With r²SCAN+rVV10, we obtain for Cs₄GeSe₄ [P4₂/nmc] an occupied Se 4p band centre relative to the VBM of -1.05 eV. With r²SCAN+rVV10 shifted to the HSE06 gap, we obtain for Pb₅SrS₆ [C2/m] a static refractive index n(0) of 3.27, a high-frequency relative permittivity of 10.7, an optical constant n at 589 nm of 4.04, a zero-frequency electronic birefringence Δn(0) of 0.025, a double refraction for 589 nm light of 0.102 and an absorption threshold for vertical transitions at α = 1 μm⁻¹ of 1.70 eV. Calculations on InBaKSb₂ [C2/m] with r²SCAN+rVV10 yield an In 5p orbital occupancy per atom of 1.9, a Sb 5s orbital occupancy per atom of 1.7, an occupied Sb 5s band centre relative to the VBM of -8.62 eV, a Sb 5p orbital occupancy per atom of 4.2 and an occupied Sb 5p band centre relative to the VBM of -1.56 eV. Calculations on CuNiBaSi [P6₃mc] with DFT (r2SCAN) yield a R(450 nm) of 37 %, a R(550 nm) of 50 %, a R(633 nm) of 56 % and a R(650 nm) of 56 %. Calculations on Zr₄AuC₂Bi [P6̄m2] with DFT (r2SCAN) yield a shortest Zr–C bond length of 2.32 angstrom, a shortest Zr–Au bond length of 2.95 angstrom and a shortest Zr–Bi bond length of 3.13 angstrom. With DFT (r2SCAN), we obtain for Mg3Ag2Ga9 [Immm] a theoretical band gap E_g of 0.00 eV. With r²SCAN+rVV10, we obtain for PaRb₃Ge₂Se₆ [C2/m] an E_form of -1.12 eV atom⁻¹. With DFT (r2SCAN), we obtain for NbTiAs [Pnma] a small-sphere absorption in water over the 400–700 nm range of 13 μm²/μm³ and a small-sphere absorption in water over the 700–1350 nm range of 4.5 μm²/μm³. Calculations on BaPdCuGa [R3m] with DFT (r2SCAN) yield a theoretical band gap E_g of 0.00 eV. Calculations on FeGeOSe [P2₁2₁2₁] with DFT (r2SCAN) yield a distance to the convex hull of 190 meV atom⁻¹, a cohesive energy per atom of 4.18 eV atom⁻¹ and a mass per unit volume of 5.20 g/cm3. With r²SCAN shifted to the HSE06 gap, we obtain for CeClF₃ [C2/m] a static refractive index n(0) of 1.93, a high-frequency relative permittivity of 3.73, an optical constant n at 589 nm of 2.12, a zero-frequency electronic birefringence Δn(0) of 0.340, a double refraction for 589 nm light of 0.558 and an absorption threshold for vertical transitions at α = 1 μm⁻¹ of 2.57 eV. With r²SCAN shifted to the HSE06 gap, we obtain for X1-La₂SiO₅ a refractive index at 589 nm in a direction 25° from the a axis of 1.87, a refractive index n for 589 nm light polarised at 26° to the c axis of 1.88 and a b-axis refractive index at 589 nm of 1.91. As measured, La2SiO5 (P21/c) has a refractive index of 1.855 (at 589 nm, middle principal value). Calculations on Pd8ZnSe2 [Cm] with DFT (r2SCAN) yield a V_zz at the Zn nucleus of 4.16 ×10²¹ V/m², an electric field gradient asymmetry η at the zinc nucleus of 0.31, a magnitude of the Zn quadrupole coupling constant of 12.3 MHz, a frequency of the uppermost Zn NQR line of 3.62 MHz, a V_zz at the Se nucleus of 3.04 ×10²¹ V/m² and an electric field gradient asymmetry η at the selenium nucleus of 0.77. Calculations on Sn₃Pd₄Ba₂Ge [P4̄m2] with DFT (r2SCAN) yield a N_5d(E_F) of Ba in states/(eV·Ba atom) of 0.53, a N_4d(E_F) of Pd in states/(eV·Pd atom) of 0.27, a N_5s(E_F) of Sn in states/(eV·Sn atom) of 0.052, a N_5p(E_F) of Sn in states/(eV·Sn atom) of 0.70, a N_4s(E_F) of Ge in states/(eV·Ge atom) of 0.053 and a N_4p(E_F) of Ge in states/(eV·Ge atom) of 0.55. Calculations on GaRb₃Sb₂ [Ibam] with r²SCAN+rVV10 yield a compression modulus of 15 GPa. Calculations on V₄Ag₃S₈ [Cm] with r²SCAN shifted to the HSE06 gap yield a theoretical blueshift of the absorption onset from the bandgap of 0.06 eV, an absorption threshold for vertical transitions at α = 10 μm⁻¹ of 1.54 eV, an absorption coefficient at 589 nm from direct transitions of 28 per μm and a theoretical maximum power conversion efficiency of a 0.5 μm thick solar cell from direct absorption of 31.5 %. With hybrid DFT (HSE06), we obtain for SnNa₂KF₈ [P2/m] a theoretical band gap E_g of 4.46 eV. With r²SCAN+rVV10, we obtain for AlBi₂S₄Cl [C2/m] a magnitude of the Al quadrupole coupling constant of 6.20 MHz, a frequency of the uppermost Al NQR line of 1.80 MHz, a V_zz at the Cl nucleus of -8.04 ×10²¹ V/m², an electric field gradient asymmetry η at the chlorine nucleus of 0.64, a magnitude of the Cl quadrupole coupling constant of 15.9 MHz and a frequency of the uppermost Cl NQR line of 8.47 MHz. Calculations on Sn₃GaCa₃ [C2/m] with DFT (r2SCAN) yield an atomic volume of 27.9 Å³/atom. With DFT (r2SCAN), we obtain for Ga₂CuRhLa [I4̄m2] a magnitude of the Cu quadrupole coupling constant of 6.16 MHz, a frequency of the uppermost Cu NQR line of 3.08 MHz, a V_zz at the Ga nucleus of -3.48 ×10²¹ V/m², an electric field gradient asymmetry η at the gallium nucleus of 0.72, a magnitude of the Ga quadrupole coupling constant of 14.4 MHz and a frequency of the uppermost Ga NQR line of 7.80 MHz. With r²SCAN+rVV10, we obtain for GaSe₂ [Pm] an elastic stiffness constant C46 of -1.8 GPa. With DFT (r2SCAN), we obtain for Al₃GaY₃ [Imm2] a μ_0M of 0.066 T and a P(E_F) of 19 %. Calculations on Sn₄AuPd₁₅ [P4/mmm] with DFT (r2SCAN) yield a Sn 5p orbital occupancy per atom of 2.4 and a barycentre of the filled part of the Sn 5p band referenced to the Fermi energy of -4.25 eV. Calculations on C₇H₈N₂O₄ [P1̄] with r²SCAN+rVV10 yield a compression modulus of 19 GPa. Calculations on C14H16N2S [P-1] with r²SCAN+rVV10 yield a rate of change of the band gap with pressure of -182 meV/GPa, a theoretical dE_g/d ln V of 1.80 eV, a theoretical hydrostatic deformation potential of the lowest direct gap (dE/d ln V) of 1.30 eV and a bulk modulus of elasticity of 9.9 GPa. With DFT (r2SCAN), we obtain for AlZnCuPd [P4mm] a R(450 nm) of 38 %, a R(550 nm) of 74 %, a R(633 nm) of 81 % and a R(650 nm) of 81 %. Calculations on MnAgTlBr₄ [P2₁/m] with r²SCAN+U+rVV10 yield an effective mass of electrons of 0.54 mₑ. Calculations on Al₂CoHf₆ [P6̄2m] with DFT (r2SCAN) yield a Hf 5d orbital occupancy per atom of 3.0, a barycentre of the filled part of the Hf 5d band referenced to the Fermi energy of -1.65 eV, a Co 3d orbital occupancy per atom of 7.9, a barycentre of the filled part of the Co 3d band referenced to the Fermi energy of -2.05 eV, an Al 3p orbital occupancy per atom of 2.4 and a barycentre of the filled part of the Al 3p band referenced to the Fermi energy of -2.27 eV. With r²SCAN+U, we obtain for V₂Ca₃Si₃O₁₂ [P1̄] a distance to the convex hull of 0.0 meV atom⁻¹ and a mass per unit volume of 3.76 g/cm3. When V2Ca3Si3O12 (goldmanite, Ia-3d) is measured, the density is 3.765 g/cm³ (X-ray density, synthetic end member). With r²SCAN+rVV10, we obtain for Fr2CuCrS4 [Fddd] an average Bader volume per Fr atom of 41.5 Å³, an average Bader volume per Cu atom of 13.1 Å³, an average Bader volume per Cr atom of 10.0 Å³ and an average Bader volume per S atom of 31.8 Å³. Calculations on MgGeWO₆ [P3̄1c] with DFT (r2SCAN) yield a shortest Ge–O bond length of 1.89 angstrom, a shortest W–O bond length of 1.92 angstrom and a shortest Mg–O bond length of 2.16 angstrom. With r²SCAN+U, we obtain for Sr₂CrCO₃F₅ [P2₁/c] a Cr 3d orbital occupancy per atom of 3.9, an occupied Cr 3d band centre relative to the VBM of -1.99 eV, a C 2p orbital occupancy per atom of 1.4, an occupied C 2p band centre relative to the VBM of -5.92 eV, an O 2p orbital occupancy per atom of 4.8 and an occupied O 2p band centre relative to the VBM of -3.07 eV.